Computed values

PBEsol+DMFT gives LaPdSi (P6₃/mmc) a largest long-lived d-shell local moment in the paramagnetic state of 0.028 Bohr magnetons, a largest instantaneous d-shell magnetic moment of 0.752 Bohr magnetons and a mass enhancement m*/m of 1.008.